crystal & symmetry & functional & result \\
\hline
Rb3ScO3 & C2/m & DFT (r2SCAN) & mh* along [101] 7.9 m₀; hole effective mass along the b axis 8.4 m₀; effective mass of holes at an angle of 3° to [10−1] 16 m₀ \\
VK2S3 & P-1, #2 & r2SCAN+rVV10 & electron effective mass 3.40 m₀ \\
Cd3Na2Si3O10 & C2/c, #15 & DFT (r2SCAN) & splitting of the top two valence bands 0.00 eV \\
RuNi2Hf3 & P4/mmm, #123 & DFT (r2SCAN) & average volume per atom 16 Å³ per atom \\
Sn2AuPdBa & P4/nmm, #129 & DFT (r2SCAN) & ρλ along the worst axis 30.9 ×10⁻¹⁶ Ω m² \\
InZn6Mg6 & Immm, #71 & DFT (r2SCAN) & ρλ along the worst axis 11.9 ×10⁻¹⁶ Ω m² \\
V2FeO6 & C2/m, #12 & r2SCAN+U & Fe 3d orbital occupancy per atom 6.1; band center ε_3d − E_VBM of occupied Fe states -3.23 eV; V 3d orbital occupancy per atom 2.9; band center ε_3d − E_VBM of occupied V states -4.77 eV; O 2p orbital occupancy per atom 4.8; band center ε_2p − E_VBM of occupied O states -3.92 eV \\
2H-CuScO2 & P63/mmc & DFT (r2SCAN) & electron effective mass 1.20 m₀ \\
C3H6BiN9O & P2_1/c, #14 & r2SCAN shifted to the HSE06 gap with spin–orbit coupling & direct optical absorption onset E_onset at 1 μm⁻¹ 3.18 eV; calculated excess of the optical onset over the energy gap 0.09 eV; direct optical absorption onset E_onset at 10 μm⁻¹ 3.35 eV; α at 589 nm (direct transitions only) 0.00 per μm; theoretical maximum power conversion efficiency of a 0.5 μm thick solar cell from direct absorption 2.8 % \\
NpNiCl6 & P-31m, #162 & r2SCAN+U+rVV10 & average volume per atom 27 Å³ per atom \\
Pt4Ca2LiGe3 & P-4m2, #115 & DFT (r2SCAN) & imaginary dielectric function ε2 (interband only) at 3 eV 8.5; imaginary dielectric function ε2 (interband only) at 5 eV 6.3 \\
ordered SrCuSb0.5P0.5 & P-6m2, #187 & DFT (r2SCAN) & average volume per atom 24 Å³ per atom \\
SrCa2Zn6 & P6/mmm & DFT (r2SCAN) & Sr-site Vzz -3.07 ×10²¹ V/m²; asymmetry parameter η of the Sr EFG tensor 0.00; size of the Sr NMR quadrupolar coupling CQ 22.6 MHz; highest pure quadrupole resonance frequency of strontium 3.77 MHz; Ca-site Vzz -0.79 ×10²¹ V/m²; asymmetry parameter η of the Ca EFG tensor 0.00 \\
CuAuZn2 & P4/mmm & DFT (r2SCAN) & K0 134 GPa \\
C8H7ClN2 & C2/c, #15 & r2SCAN+rVV10 & average volume per atom 11 Å³ per atom \\
Ag6BaSe4 & I4/mmm, #139 & DFT (r2SCAN) & average volume per atom 23 Å³ per atom \\